amorphous InGaZnO4 (cooled at 270 K/ps), In atom (bonded to 5 O; to 6 O without the defect; 2.71 Å from the defect) at an O vacancy holding two H (charge +2; as one H on metal and a hydroxyl; the missing O was bonded to 1 In, 1 Ga and 2 Zn; nearest metals Ga at 1.8 Å, Zn at 2.1 Å, In at 2.3 Å, Zn at 2.5 Å and Zn at 3.3 Å) by HSE06 on r2SCAN geometries (remark: such values missed their lab check, which had only other elements; a learned potential made the glass) -> indium-115 quadrupolar coupling C_Q 340 MHz
α-cristobalite SiO2(101) with 4.9 single silanols per nm², band of the Si-O stretch of OH bonded to Si (mixed with the bend of OH bonded to Si; motion of the slab's own bonds; 3 modes per cell) at the reacting site before the step Hf-O-H* + ZrCl4 → Hf-O-ZrCl3* + HCl (earlier: HfCl4 binds at O-H and loses Cl as HCl, then H2O replaces the grafted group's Cl with OH, releasing HCl (three times)), 1.6 nm² cell by GGA-PBEsol (remark: such values missed their lab check in r2SCAN+rVV10) -> intensity-weighted band center in the harmonic approximation 930 cm⁻¹